Simulation summary

With r²SCAN+rVV10, we obtain for monoclinic Cl6 Hg1 Rb2 U1 (P21/m) an average volume of rubidium atoms by Bader partitioning of 29.4 Å3, an average volume of mercury atoms by Bader partitioning of 45.3 Å3, an average volume of uranium atoms by Bader partitioning of 18.7 Å3 and an average volume of chlorine atoms by Bader partitioning of 33.6 Å3.
Calculations on GeAs4Se7 (P-3m1) with r²SCAN+rVV10 yield an average volume of germanium atoms by Bader partitioning of 16.9 Å3, an average volume of arsenic atoms by Bader partitioning of 17.7 Å3 and an average volume of selenium atoms by Bader partitioning of 26.7 Å3.
With r²SCAN, we obtain for tetragonal B1 Ga1 Ni5 (P4/mmm) an average volume of nickel atoms by Bader partitioning of 10.8 Å3, an average volume of gallium atoms by Bader partitioning of 10.9 Å3 and an average volume of boron atoms by Bader partitioning of 7.6 Å3.
Calculations on orthorhombic Fe1 Nb2 Si2 (Immm) with r²SCAN yield an average volume of niobium atoms by Bader partitioning of 14.4 Å3, an average volume of iron atoms by Bader partitioning of 13.0 Å3 and an average volume of silicon atoms by Bader partitioning of 14.9 Å3.